DFT-HSE06 gives Bi on Hf's site in HfSiO4 (I41/amd) (remark: this method missed its lab check) a highest stable charge of 1 e and a lowest stable charge of -1 e. DD-RSH-CAM predicts that an Al_i center in tetragonal ordered Ge0.25Si0.75 (P-4m2) (alloy with an ordered atomic arrangement) (remark: a further charge may be stable; a lower state may be missing; this method missed its lab check) has a highest stable charge of 1 e and a lowest stable charge of 0.00 e. r²SCAN with HSE06 band edges predicts that a Cu_C center in 3C-silicon carbide (remark: a further charge may be stable; this method missed its lab check) has a highest stable charge of 3 e. r²SCAN with HSE06 band edges gives a Li_i center in rutile (titanium dioxide) (remark: a lower state may be missing; a further charge may be stable) a highest stable charge of 1 e and a lowest stable charge of 0.00 e. DD-RSH-CAM predicts that a Mn_Ga center in zinc-blende gallium arsenide (F-43m) (remark: this method missed its lab check) has a highest stable charge of 0.00 e and a lowest stable charge of -1 e. DFT-HSE06 gives a Fe_Ti center in tetragonal perovskite BTO (remark: the perfect host is probably unstable at 0 K; a further charge may be stable; this method missed its lab check) a highest stable charge of 2 e and a lowest stable charge of -2 e. DFT-HSE06 predicts that a Sb_Mg center in rock-salt magnesium oxide has a highest stable charge of 3 e and a lowest stable charge of -1 e. DD-RSH-CAM gives a Pd_i center in zincite (zinc oxide) (remark: a lower state may be missing; a further charge may be stable; a charge may not be stable; this method missed its lab check) a highest stable charge of 4 e. DD-RSH-CAM gives a C_i center in LiNbO3-type lithium tantalate (remark: a lower state may be missing; this method missed its lab check) a highest stable charge of 4 e and a lowest stable charge of -2 e. DFT-HSE06 gives a Re_Zr center in orthorhombic zirconium dioxide (Pca21) (remark: a further charge may be stable) a highest stable charge of 3 e and a lowest stable charge of -3 e. r²SCAN with HSE06 band edges gives interstitial Ti in HfZrO4 (P-1) (an ordered alloy) (remark: a lower state may be missing; a further charge may be stable) a highest stable charge of 4 e and a lowest stable charge of 0.00 e. DFT-HSE06 gives Sb on Se's site in α-GeSe (Pnma) (remark: not checked against measurements) a highest stable charge of 0.00 e and a lowest stable charge of -1 e. DD-RSH-CAM gives a F_Se center in orthorhombic GeAsSe (Pnna) (remark: this method missed its lab check) a highest stable charge of 1 e and a lowest stable charge of -1 e. DD-RSH-CAM gives Mg on Hf's site in 1T-HfS2 (P-3m1) (remark: a further charge may be stable) a highest stable charge of 0.00 e and a lowest stable charge of -2 e. r²SCAN+rVV10 with HSE06 band edges predicts that a Br_Se center in monoclinic arsenic selenide (4e position, CN = 2 (As), average neighbour distance 2.43 Å) (remark: this method missed its lab check) has a highest stable charge of 1 e and a lowest stable charge of -1 e. r²SCAN with HSE06 band edges predicts that a Ba_Al center in zinc-blende aluminum arsenide (F-43m) (remark: this method missed its lab check) has a highest stable charge of 1 e and a lowest stable charge of -1 e. r²SCAN with HSE06 band edges gives H on F's site in CaF2 (Fm-3m) (remark: a further charge may be stable) a highest stable charge of 2 e. DD-RSH-CAM gives a F_Se center in 3R-indium monoselenide (at the 3a Wyckoff position with 3 In nearest neighbours, average distance 2.65 Å) (remark: a further charge may be stable; this method missed its lab check) a highest stable charge of 1 e and a lowest stable charge of -1 e. DD-RSH-CAM gives a Bi_Sn center in alpha-tin monoxide (remark: this method missed its lab check) a highest stable charge of 1 e and a lowest stable charge of 0.00 e. DFT-HSE06 predicts that a Zn_Ge center in tetragonal germania (remark: a further charge may be stable) has a highest stable charge of 0.00 e and a lowest stable charge of -2 e. DD-RSH-CAM gives a Bi_S center in 2H-molybdenum disulphide (P63/mmc) (remark: this method missed its lab check) a highest stable charge of 0.00 e and a lowest stable charge of -1 e. DD-RSH-CAM predicts that an Ag_i center in tetragonal rutile tin dioxide (remark: a lower state may be missing; a further charge may be stable; this method missed its lab check) has a highest stable charge of 3 e and a lowest stable charge of 0.00 e. DD-RSH-CAM predicts that a B_i center in zinc-blende aluminum phosphide (F-43m) (remark: a lower state may be missing; this method missed its lab check) has a highest stable charge of 3 e and a lowest stable charge of -1 e. r²SCAN with HSE06 band edges predicts that a Ni_Al center in YAG (YAG) (Ia-3d) (at the 16a Wyckoff position with 6 O nearest neighbours, average distance 1.92 Å) (remark: this method missed its lab check) has a highest stable charge of 1 e and a lowest stable charge of -1 e.